Calculated properties

crystal & space group & case & theory & remark & result \\
\hline
CaSn$_2$Se$_3$(010) surface & C2/m & 12.7-Å-thick slab & PBEsol & - & ionization potential 4.83 eV \\
Ca2Pd2Au3 & C2/m & (001) surface, 19.2 Å film & HISS & - & density of states within about 0.2 eV of the Fermi level 0.245 states/eV per atom \\
MgZr3Co2 & P4/mmm & (101) surface, 8.8 Å film & HSE06 & doubtful: it includes the strain energy of another functional's geometry & surface energy 1.91 J/m² \\
Ni$_3$Cu$_2$Ga(100) surface & Cmmm & 3.7-Å-thick slab & LDA & doubtful: it includes the strain energy of another functional's geometry & surface energy 2.55 J/m² \\